Si in place of one Pd atom 1.9 Å below the Pd(100) surface; r2SCAN+rVV10 on rescaled rev-vdW-DF2 geometries (remark: the same calculation in rev-vdW-DF2 missed its lab check on pure metals); energy to replace one palladium atom with silicon using the elemental solids as reservoirs -2.12 eV; seg. energy (ref. like site at depth 3.9 Å, negative favors this site) -0.07 eV
I in place of one Nb atom 0.7 Å below the Si-terminated NbSi2(10-12) surface, I relaxes off the site; rev-vdW-DF2 (remark: this method missed its lab check on pure metals; a host atom moved far off its site); E_sub (I from HI(g) − ½H2(g), Nb to Nb(s)) 0.36 eV